Computed values

Formula; Symmetry; System; Functional; Remark; Result
ordered Zn0.5Hg0.5S; #115; -; r²SCAN0; -; computed Eg 2.52 eV
pyrolusite (manganese(IV) oxide); -; neutral vacant Mn site, O-rich limit, 24-atom supercell; PBEsol; -; ΔEf 2.04 eV
Al2 Ga3 P1 Sb4; #44; (100) surface, 6.4 Å thick film; PBEsol; -; surface formation energy 0.65 J/m^2
mercury(II) telluride; -; film, in (110) orientation,, film thickness ~12 Å; PBEsol; -; computed Eg 0.38 eV
Ag3 V1; #221; -; MACE-MPA-0 (machine-learned potential); -; atomic volume 17.7 Å^3/atom
SrPbTi2O6; P4/mmm; -; PBE; -; "length of lattice vector a 3.950 Å; lattice parameter c 7.908 Å; mass per unit volume 6.547 g/cm³; mean nearest-neighbor separation 2.134 Å; average distance from Sr to its 12 nearest neighbors 2.774 Å"
Cr1 Se1 Ta3 Te7; -; freestanding sheet; MACE-MPA-0 (machine-learned potential); -; mixing energy relative to isostructural Ta3CrSe8 and Ta3CrTe8 sheets -18.10 meV atom⁻¹
AgCuAl2; Pmmm; (110) surface, 6.1 Å film; PBEsol; -; surface formation energy 1.08 J/m^2
chalcopyrite BeSiAs2; -; (110) surface, 3.8 Å thick film; r2SCAN; -; computed min. direct gap 1.688 eV
Al1 B1 Sb2; #160; Zn incorporated on the B sublattice, on 1 of 7 sublattice sites; revTPSS; doubtful: it includes the strain energy of another functional's geometry; substitution energy E_sub -1.69 eV
Co1 Ru1 Si2; #4; (001) surface, 9.1 Å thick film; MACE-MPA-0 (machine-learned potential); -; surface formation energy 1.96 J/m^2
cubic aluminum monophosphide; -; (110) surface, 11.7 Å thick film; HSE06@PBE; -; VBM depth below vacuum 6.20 eV